Calculated properties

4H-silicon carbide, carbon antisite on the silicon site adjacent to a substitutional vanadium impurity at the silicon site, 4H polytype, charge 0, spin 1/2, on the quasi-cubic site of Si and the quasi-cubic site of Si, about C1 symmetry, nucleus: Si with 4 C at 1.87 to 1.89 Å, 3.06 Å from the atom with the most spin by r2SCAN on HSE06 geometries (remark: the isotropic part lacks core polarization) => ²⁹Si isotropic hyperfine coupling constant -42.4 MHz, b(²⁹Si) (A∥ = a + 2b) -2.11 MHz
silicon, Au_Si-Fe_i associate, charge 0, spin 3/2, about Cs symmetry, nucleus: Si with 4 Si at 2.34 to 2.41 Å and 1 Fe at 2.40 Å, 2.4 Å from the atom with the most spin, mean of 2 alike by r2SCAN on HSE06 geometries (remark: the isotropic part lacks core polarization) => ²⁹Si isotropic hyperfine coupling constant -1.02 MHz, b(²⁹Si) (A∥ = a + 2b) 2.10 MHz
beta-silicon nitride in P6_3/m, Os_Si, charge +2, spin 1, about Cs symmetry, nucleus: Si with 4 N at 1.71 to 1.80 Å, 3.26 Å from the atom with the most spin, mean of 2 alike by PBEsol on HSE06 geometries (remark: the ground state is unsure; the isotropic part lacks core polarization) => ²⁹Si isotropic hyperfine coupling constant -9.09 MHz, b(²⁹Si) (A∥ = a + 2b) -1.22 MHz